DFT results

Formula, Space group, System, Functional, Remark, Result, measured
monoclinic AgGaP2S6, "C2, monoclinic", "two-dimensional structure, N = 2 layers", LDA, -, electron effective mass 0.33 m_0, -
Zn2In2O5, R3m, "(11-20) surface, 6.9 Å film", HSEsol+SOC, -, theoretical Eg (direct) 2.392 eV, -
monoclinic MnFeAu4Pd3, "Cm, monoclinic", -, r2SCAN, -, crystallographic density Dx 14.21 g/cm3; avg. NN distance rNN 2.755 Å; a-axis lattice constant 8.993 Å; unit-cell edge length b 3.969 Å; c 8.436 Å; cell angle beta (conventional cell) 109.0 °, -
cubic ScPtPdIn (110), "F-43m, cubic", 9.2 Å thick layer, BLYP, -, work function φ 3.43 eV, -
monoclinic Ba2Sr2SnS5, "Cm, monoclinic", -, LDA, -, ΔEf -1.91 eV/atom, -
hexagonal HfRh6Ge3P, "P-6m2, hexagonal", "substitutional Ga on the Ge site, substituted fraction x = 1/9", HSE06, -, density of states within about 0.4 eV of the Fermi energy 0.311 states/eV per atom, -
rhombohedral VMoF6 (10-10), "R-3, rhombohedral", 7.4 Å thick layer, PBEsol, -, maximum spin magnetic moment on a single atom 1.936 μB, -
monoclinic Sn2O3, "C2/m, monoclinic", "neutral missing O atom (site 1 of 3), 30-atom supercell, O-rich conditions", MACE-MPA-0+D3(BJ) (machine-learned potential), doubtful, defect formation enthalpy ΔHf 3.54 eV, -
Sr2V2O7, C2/m, "(110) surface, 11.8 Å film", r2SCAN, -, surface energy per unit area 0.56 J/m^2, -
K2H2VOF5, C2/c, "neutral O vacancy, 44-atom cell", HSE06, -, theoretical width of the largest electronic gap close to EF 3.223 eV; theoretical E_gap (HOMO-LUMO) 3.223 eV; net spin magnetization integrated over the cell 8 μB; maximum spin magnetic moment on a single atom 1.634 μB, -
rhombohedral Hf7C3, "R-3m, rhombohedral", "substitutional Sc on the Hf site (site 2 of 4), substituted fraction x = 1/28", MS-B86bl, -, density of states within about 0.4 eV of the Fermi energy 0.583 states/eV per atom, -
brookite TiO2 (010), "Pbca, orthorhombic", 13.8 Å thick layer, BLYP, -, theoretical band-gap energy 2.30 eV, "bulk TiO2 (brookite, Pbca): band gap = 3.0 eV"
tetragonal Nb2Pt, "I4/mcm, tetragonal", -, MS1, -, density of states within about 0.2 eV of the Fermi energy 0.850 states/eV per atom, -
hexagonal Ba5Ga5Si, "P-6m2, hexagonal", "neutral native Si interstitial, 33-atom host supercell", N12, -, density of states within about 0.4 eV of the Fermi energy 0.461 states/eV per atom, -
monoclinic Mg2C3 (010), "C2/m, monoclinic", 9.3 Å thick layer, r2SCAN+rVV10, doubtful: it includes the strain energy of another functional's geometry, surface energy per unit area 0.95 J/m^2, -
monoclinic CaPdAu, "C2/m, monoclinic", "neutral missing Ca atom, 36-atom host supercell", HISS, -, density of states within about 0.4 eV of the Fermi energy 0.276 states/eV per atom, -
monoclinic CuC4N2H4Cl2, "C2/m, monoclinic", "two-dimensional structure, 1-layer slab", r2SCAN+D3(BJ), -, harmonic mean of the directional hole effective masses 1.492 m_0; maximum spin magnetic moment on a single atom 0.611 μB, -
hexagonal CrCo3 (0001), "P6_3/mmc, hexagonal", 5.9 Å thick layer, PBEsol, doubtful, density of states within about 0.2 eV of the Fermi energy 0.839 states/eV per atom; spin polarization near the Fermi level -65.97 %; maximum spin magnetic moment on a single atom 1.935 μB, -
CaPd4P2, P42/mnm, "La substituting for Ca, 1 in 4", N12, -, ΔE_sub -1.20 eV, -
hexagonal CoAl3 (0001), "P6_3/mmc, hexagonal", 3.7 Å thick layer, rVV10, doubtful: it includes the strain energy of another functional's geometry, surface energy per unit area 1.68 J/m^2, -
rhombohedral PbHfO3, "R3c, rhombohedral", -, r2SCAN, -, a-axis lattice constant 5.842 Å; c 14.46 Å, -
beta-Mg2Si, -, "neutral missing Si atom, 48-atom host supercell", r2SCAN, "doubtful: the moment doesn't fit the electron count, so bands are partly filled on this k-mesh", net spin magnetization integrated over the cell 1.852 μB; maximum spin magnetic moment on a single atom 0.022 μB, -
tetragonal CaLa2In9, "P4/mmm, tetragonal", "neutral missing In atom (site 1 of 4), relative to the pure elements, supercell of 24 atoms", r2SCAN+SOC, doubtful: it includes the strain energy of another functional's geometry, defect formation enthalpy ΔHf 0.92 eV, -
Mo2Se3Te, -, "neutral Se-on-Te antisite in a sheet, 36-atom cell", HSE06, doubtful, ionization energy 5.80 eV, -